Calculated properties

SiH2OC(CH3)(CHC(CH3)(O)) adsorbed on Sc/Si-terminated ScSi(010) (axes c < a < b) by rev-vdW-DF2 (remark: the program warned about an electronic state) => shortest bond from adsorbate C to surface Sc 2.44 Å, shortest bond from adsorbate O to surface Sc 2.04 Å, shortest bond from adsorbate Si to surface Sc 2.75 Å, shortest bond from adsorbate H to surface Sc 2.16 Å, longest C-C bond length within the adsorbate 1.52 Å, longest C-O bond length within the adsorbate 1.44 Å